Calculated properties

When tetragonal BaPd2P (I4_1/amd) is calculated with r²SCAN+rVV10, the mean Bader atomic volume of barium is 29.4 Å³, the mean Bader atomic volume of palladium is 24.6 Å³ and the mean Bader atomic volume of phosphorus is 23.5 Å³.
We ran DFT (r2SCAN) on YbRu2P2 (I4/mmm) and found that its density of states at the Fermi level is 0.45 per eV per atom.
When AuIrS4 (P2/m) is calculated with r²SCAN+SOC, the valence-band spin splitting is 0.00 meV, the coefficient α of the SOC-induced valence-band spin splitting is 0.00 eV Å, the spin splitting of the conduction band is 0.00 meV and the SOC-induced spin-splitting parameter α (conduction band) is 0.00 eV Å.
When tetragonal K2Li2TiS4 (P4_2/mcm) is calculated with DFT (r2SCAN), the principal component of the electric field gradient at the sulfur site is 1.31 ×10²¹ V/m², the quadrupole asymmetry parameter for sulfur is 0.19, the S quadrupolar coupling constant C_Q (absolute value) is 2.20 MHz and the highest S NQR frequency is 1.11 MHz.
When Ti5VCo4 (P4/mmm) is calculated with DFT (r2SCAN), the distance between the nearest titanium and cobalt atoms is 2.57 Å and the distance between the nearest titanium and vanadium atoms is 2.68 Å.
When tetragonal La2TiPd9 (P4/mmm) is calculated with DFT (r2SCAN), the real part of the dielectric constant at a wavelength of 633 nm is 11 and the optical dielectric constant (imaginary part, 633 nm) is 23.
When monoclinic Bi2Se3 (bismuth(III) selenide) (P2_1/m) is calculated with r²SCAN+rVV10, the Bi 6s electron count per atom (filled states) is 2.0, the occupied Bi 6s band center relative to the valence band maximum is -10.12 eV, the Bi 6p electron count per atom (filled states) is 2.3, the Se 4p electron count per atom (filled states) is 4.5 and the occupied Se 4p band center relative to the valence band maximum is -2.04 eV.
When monoclinic Cs2NbSe2S (C2/m) is calculated with r²SCAN+rVV10 shifted to the HSE06 gap, the theoretical energy difference ΔE (absorption onset minus band gap) is 0.26 eV, the direct absorption onset at α = 10 μm⁻¹ is 3.44 eV, the absorption coefficient at 589 nm from direct transitions is 1.3 per μm and the ideal PCE at 0.5 μm absorber thickness (direct transitions only) is 13.1 %.
We ran DFT (r2SCAN) on Zr4Co3Zn (Pmm2) and found that its highest spin moment in any atom-centred sphere is 1.23 Bohr magnetons.
When tetragonal Ba3Np2O7 (I4/mmm) is calculated with DFT (r2SCAN), the energy above the hull (EAH) is 24 meV per atom, the cohesive energy (E_coh) is 6.19 eV per atom, the density ρ is 7.55 g/cm³ and the E_form (SOC) is -3.300 eV per atom.
We ran DFT (r2SCAN) on tetragonal BeSe (beryllium selenide) (P4_2/mnm) and found that its B/G ratio is 1.89, its v_l is 5.54 km/s, its speed of sound (transverse waves) is 3.09 km/s, its mean sound speed is 3.44 km/s, its Debye temperature is 390 K and its κ_L,min is 0.95 W/(m·K).
When rhombohedral Na4Y3ScO8 (R-3m) is calculated with DFT (r2SCAN), the Y 4d electron count per atom (filled states) is 1.3, the occupied Y 4d band center relative to the valence band maximum is -1.78 eV, the Sc 3d electron count per atom (filled states) is 1.2, the occupied Sc 3d band center relative to the valence band maximum is -1.66 eV, the O 2p electron count per atom (filled states) is 5.1 and the occupied O 2p band center relative to the valence band maximum is -1.19 eV.
When orthorhombic Fe3NiP2 (Pmc2_1) is calculated with DFT (r2SCAN), the iron 3d density of states at the Fermi energy per eV per iron atom is 0.58, the nickel 3d density of states at the Fermi energy per eV per nickel atom is 0.34 and the phosphorus 3p density of states at the Fermi energy per eV per phosphorus atom is 0.058.
When hexagonal VMoGaC (P-6m2) is calculated with DFT (r2SCAN), the absorptive part of the interband relative permittivity at 0.5 eV is 46, the absorptive part of the interband relative permittivity at 0.75 eV is 45, the absorptive part of the interband relative permittivity at 1 eV is 39, the absorptive part of the interband relative permittivity at 1.25 eV is 25, the absorptive part of the interband relative permittivity at 1.5 eV is 17 and the absorptive part of the interband relative permittivity at 2 eV is 16.
When triclinic C13H17BrCl2N2OPtS (P-1) is calculated with r²SCAN+rVV10, the S quadrupolar coupling constant C_Q (absolute value) is 13.7 MHz, the highest S NQR frequency is 7.25 MHz, the principal component of the electric field gradient at the bromine site is 72.7 ×10²¹ V/m², the quadrupole asymmetry parameter for bromine is 0.08, the Br quadrupolar coupling constant C_Q (absolute value) is 542 MHz and the highest Br NQR frequency is 271 MHz.
When Sb8S3 (R-3m) is calculated with r²SCAN+rVV10, the mean atomic volume is 27.8 Å^3/atom.
When monoclinic Sc4Ag3Ga2 (C2/m) is calculated with DFT (r2SCAN), the net spin moment is 0.00 μ_B/atom.
We ran DFT (r2SCAN) on Sr2YHfO6 (P21/c) and found that its bulk modulus B_0 is 129 GPa.
When monoclinic Cs3RbAu2Bi2 (Pm) is calculated with r²SCAN+rVV10, the mean atomic volume is 41.5 Å^3/atom.
We ran DFT (r2SCAN) on trigonal Cs2RhAgH6 (P-3m1) and found that its mean atomic volume is 18.1 Å^3/atom.
When BaCu4TiO(PO4)4 (P4212) is calculated with r²SCAN+U, the P 3p electron count per atom (filled states) is 1.0, the occupied P 3p band center relative to the valence band maximum is -5.30 eV, the O 2p electron count per atom (filled states) is 5.1 and the occupied O 2p band center relative to the valence band maximum is -2.99 eV.
We ran r²SCAN+U on rhombohedral Rb2CoPdCl6 (R-3m) and found that its Cl 3p electron count per atom (filled states) is 5.6 and its occupied Cl 3p band center relative to the valence band maximum is -2.12 eV.
When tetragonal Ca2Pt3AlSi4 (P-4m2) is calculated with DFT (r2SCAN), the density of states at the Fermi energy including spin-orbit interaction is 0.35 per eV per atom and the cohesive energy including spin-orbit coupling is 5.08 eV per atom.
When orthorhombic Y4Ni3Ga (Pmm2) is calculated with DFT (r2SCAN), the principal component of the electric field gradient at the gallium site is 6.51 ×10²¹ V/m², the quadrupole asymmetry parameter for gallium is 0.20, the Ga quadrupolar coupling constant C_Q (absolute value) is 26.9 MHz and the highest Ga NQR frequency is 13.5 MHz.